When Rb8IBr4Cl3 [R-3m] is calculated with r²SCAN+rVV10, the m* of holes parallel to the (001) plane is 8.8 mₑ and the hole mass parallel to the c-axis is 3.2 mₑ. We ran r²SCAN+rVV10 on SrCsAsBr6 [#149] and found that its m* of holes parallel to the (001) plane is 24 mₑ and its hole mass parallel to the c-axis is 8.9 mₑ. We ran r²SCAN+rVV10 on RhSeCl [#156] and found that its m* of holes parallel to the (001) plane is 1.4 mₑ and its hole mass parallel to the c-axis is 2.5 mₑ. We ran r²SCAN+U on Rb2Ni3F8 [C2/m] and found that its hole effective mass at 7° from the c axis is 6.0 mₑ, its m_h* (∥ b) is 13 mₑ and its effective mass of holes at 7° to the bc-plane normal is 18 mₑ. We ran r²SCAN+rVV10 on Ba3Se2S [#15] and found that its effective mass of holes at 13° to the bc-plane normal is 0.88 mₑ, its m_h* (∥ b) is 0.91 mₑ and its hole effective mass at 13° from the c axis is 0.95 mₑ. We ran DFT-r2SCAN on Rb2GeW3O12 [#5] and found that its hole effective mass at 16° from the a axis is 1.6 mₑ, its hole mass 16° off the ab-plane normal is 3.5 mₑ and its m_h* (∥ b) is 4.4 mₑ. We ran DFT-r2SCAN on ordered Hf0.5Zr0.5PtSn [#6] and found that its m_h* (∥ b) is 0.69 mₑ, its hole effective mass at 20° from the c axis is 0.73 mₑ and its effective mass of holes at 20° to the bc-plane normal is 0.75 mₑ. We ran r²SCAN+rVV10 on Sr2SiS4 [#40] and found that its a-axis hole mass m_h,a is 1.5 mₑ, its m_h* (∥ b) is 1.6 mₑ and its hole mass parallel to the c-axis is 2.3 mₑ. When Pd2FrO3 [#166] is calculated with DFT-r2SCAN, the m* of holes parallel to the (001) plane is 1.7 mₑ. When Fr3B12H12Br [#166] is calculated with DFT-r2SCAN, the m* of holes parallel to the (001) plane is 1.9 mₑ and the hole mass parallel to the c-axis is 2.1 mₑ. We ran DFT-r2SCAN on Nb2HgO6 [#12] and found that its hole mass along an axis tilted 4° from [101] is 0.67 mₑ, its hole mass along an axis tilted 19° from [10−1] is 0.94 mₑ and its m_h* (∥ b) is 3.0 mₑ. We ran DFT-r2SCAN on CaB2S4 [#148] and found that its m* of holes parallel to the (001) plane is 4.8 mₑ and its hole mass parallel to the c-axis is 1.6 mₑ. When Fe2Sr3O5 [#65] is calculated with r²SCAN+U, the a-axis hole mass m_h,a is 0.71 mₑ and the m_h* (∥ b) is 3.5 mₑ. We ran DFT-r2SCAN on HgKCsF6 [#156] and found that its m* of holes parallel to the (001) plane is 15 mₑ. We ran DFT-r2SCAN on Cr2YLiO8 [#119] and found that its m* of holes parallel to the (001) plane is 3.9 mₑ and its hole mass parallel to the c-axis is 9.1 mₑ. When ScNa2SbS4 [#74] is calculated with DFT-r2SCAN, the hole mass parallel to the c-axis is 0.35 mₑ, the a-axis hole mass m_h,a is 0.72 mₑ and the m_h* (∥ b) is 1.1 mₑ. We ran r²SCAN+rVV10 on ordered Cs1.5K0.5NpTe3 [#12] and found that its m_h* (∥ b) is 2.4 mₑ, its hole mass along an axis tilted 19° from [101] is 2.7 mₑ and its hole mass along an axis tilted 12° from [10−1] is 7.3 mₑ. We ran DFT-r2SCAN on K2Cs2B10O17 [#15] and found that its hole mass parallel to the c-axis is 2.0 mₑ, its m_h* (∥ b) is 7.0 mₑ and its hole effective mass along a* is 26 mₑ. When InP4N7 [Pmn21] is calculated with DFT-r2SCAN, the a-axis hole mass m_h,a is 1.1 mₑ, the m_h* (∥ b) is 2.1 mₑ and the hole mass parallel to the c-axis is 3.6 mₑ. We ran r²SCAN+rVV10 on SnMgTl2S4 [#121] and found that its m* of holes parallel to the (001) plane is 0.42 mₑ and its hole mass parallel to the c-axis is 3.3 mₑ. We ran r²SCAN+U on FeTlRb2O4 [#82] and found that its m* of holes parallel to the (001) plane is 17 mₑ and its hole mass parallel to the c-axis is 35 mₑ. When SmSrLiS3 [#12] is calculated with DFT-r2SCAN, the hole mass along an axis tilted 16° from [101] is 0.70 mₑ, the hole mass along an axis tilted 23° from [10−1] is 2.4 mₑ and the m_h* (∥ b) is 4.8 mₑ. When CaBeSi2O6 [C2/c] is calculated with DFT-r2SCAN, the effective mass of holes at 16° to the bc-plane normal is 1.7 mₑ, the hole effective mass at 16° from the c axis is 6.0 mₑ and the m_h* (∥ b) is 9.3 mₑ. We ran r²SCAN+rVV10 on SnAg2NaF8 [#10] and found that its m_h* (∥ b) is 16 mₑ.